rhombohedral AgOSeY in R$\bar{3}$m, Cl$_\text{Se}$, 1/8 substitution by r2SCANh -> theoretical E$_{LUMO}$ − E$_{HOMO}$ 0.000 eV
orthorhombic Al$_{2}$As$_{3}$Ga$_{5}$Sb$_{4}$ in Imm2, neutral Ga$_\text{Sb}$ (next to 2 Al and 2 Ga), 28-atom supercell by r2SCAN-L -> theoretical E$_{LUMO}$ − E$_{HOMO}$ 0.000 eV